First-principles data

Task: estimate the r2SCAN result for Ge (Fd-3m) with Mn on 1.56% of the Ge sites (6.8×10²⁰ cm⁻³) (periodic array of neutral dopants, at the undoped r2SCAN lattice) (remark: not checked against measurements).
Answer: computed strain-only band gap change ΔE_g on doping -0.005 eV

Task: estimate the r2SCAN result for heavily Sb-doped diamond (Fd-3m, doping concentration 1.4 × 10²¹ cm⁻³, 0.781% of C lattice sites) (periodic arrangement of neutral dopant atoms, cell size and shape as in the undoped r2SCAN bulk) (remark: not checked against measurements).
Answer: computed strain-only band gap change ΔE_g on doping -0.059 eV